Computed values

| crystal | space group | theory | remark | formation energy [eV/atom] |
|---|---|---|---|---|
| VCu3S3Se | R3m | r²SCAN+SOC | - | -0.70 |
| AlGe | Cm | LAK | doubtful: it includes the strain energy of another functional's geometry | 0.18 |